Computed values

## PtSCl₂ (space group P-1, No. 2), -1.2% (100) biaxial strain
r²SCAN+rVV10 results
maximum distance from Cl to its first-shell neighbors: 2.385 angstrom
out-of-plane strain ε_⊥ for the (100) orientation: 1.650 %

## C₁₂H₁₆Cl₂AuN₄O₂ (space group P-1, No. 2), at 2 GPa
r²SCAN+D3(BJ) results
maximum distance from Cl to its first-shell neighbors: 2.601 angstrom
relative change in volume ΔV/V_0: -10.14 %

## Ge4Zn2O4Br3Cl (space group P1), at 8 GPa
r²SCAN+rVV10 results
maximum distance from Cl to its first-shell neighbors: 2.425 angstrom
relative change in volume ΔV/V_0: -14.17 %

## Cs2GeClBr3 (space group Immm), -3% biaxial strain in the (001) plane
HSE06 hybrid DFT results
maximum distance from Cl to its first-shell neighbors: 2.587 angstrom
out-of-plane strain ε_⊥ for the (001) orientation: 1.574 %

## CH2ClI (space group Pna21), +1% biaxial strain in the (001) plane
r²SCAN+D3(BJ) results
maximum distance from Cl to its first-shell neighbors: 1.770 angstrom

## HCl (hydrogen chloride) (space group Pnma, No. 62), at 3 GPa
HSE06+D3 results
maximum distance from Cl to its first-shell neighbors: 1.300 angstrom
relative change in volume ΔV/V_0: -24.98 %

## FrAgSnCl₂F₄ (space group C2, No. 5), +1.6% (001) biaxial strain
HSE06 hybrid DFT results
maximum distance from Cl to its first-shell neighbors: 2.647 angstrom

## FeTeCl₇ (space group P1, No. 1), at 4 GPa
r²SCAN+D3(BJ) results
maximum distance from Cl to its first-shell neighbors: 2.332 angstrom
relative change in volume ΔV/V_0: -16.28 %

## C₈H₁₂Cl₄N₄O₂V₂ (space group P-1, No. 2), at 1 GPa
r²SCAN+D3(BJ) results
maximum distance from Cl to its first-shell neighbors: 2.398 angstrom
relative change in volume ΔV/V_0: -7.598 %

## C₆H₈Cl₂N₂Ni (space group P2/c, No. 13), at 1.5 GPa
r²SCAN+rVV10 results
maximum distance from Cl to its first-shell neighbors: 2.257 angstrom
relative change in volume ΔV/V_0: -6.855 %

## MnO3Cl (space group Cmc21), at 4 GPa
HSE06+D3 results
maximum distance from Cl to its first-shell neighbors: 2.058 angstrom
relative change in volume ΔV/V_0: -22.21 %

## C₁₀H₅ClO₃ (space group P-1, No. 2)
r²SCAN+D3(BJ) results
maximum distance from Cl to its first-shell neighbors: 1.736 angstrom

## C₆H₁₆Al₂Cl₄N₂ (space group P-1, No. 2), uniaxial [010] strain of -1%
HSE06+D3 results
maximum distance from Cl to its first-shell neighbors: 2.114 angstrom

## Si₂HCl₅ (space group P2₁/c, No. 14), uniaxial [001] strain of +1.2%
HSE06+D3 results
maximum distance from Cl to its first-shell neighbors: 2.038 angstrom

## GaSCl (space group Amm2, No. 38), +1.5% (001) biaxial strain
HSE06+D3 results
maximum distance from Cl to its first-shell neighbors: 2.124 angstrom
out-of-plane strain ε_⊥ for the (001) orientation: -0.264 %

## C₆H₂₀Cl₂N₂O₁₀ (space group C2/c, No. 15), at 3 GPa
rVV10 results
maximum distance from Cl to its first-shell neighbors: 1.483 angstrom
relative change in volume ΔV/V_0: -9.696 %

## C₅H₁₄ClN₃ (space group P2₁/c, No. 14), at 6 GPa
HSE06+D3 results
maximum distance from Cl to its first-shell neighbors: 2.219 angstrom
relative change in volume ΔV/V_0: -20.82 %

## YAlCl₆ (space group C2, No. 5), -2% (001) biaxial strain
HSE06+D3 results
maximum distance from Cl to its first-shell neighbors: 2.622 angstrom
out-of-plane strain ε_⊥ for the (001) orientation: 0.790 %

## C₄H₅ClN₂O₄ (space group P2₁/c, No. 14), at 6 GPa
HSE06+D3 results
maximum distance from Cl to its first-shell neighbors: 1.430 angstrom
relative change in volume ΔV/V_0: -17.44 %

## C₁₄H₁₈Au₂Cl₄N₂ (space group C2/m, No. 12), +0.75% (001) biaxial strain
HSE06+D3 results
maximum distance from Cl to its first-shell neighbors: 2.718 angstrom
out-of-plane strain ε_⊥ for the (001) orientation: -0.496 %

## CCl₃F₃Si (space group C2/m, No. 12), at 1.5 GPa
HSE06+D3 results
maximum distance from Cl to its first-shell neighbors: 2.002 angstrom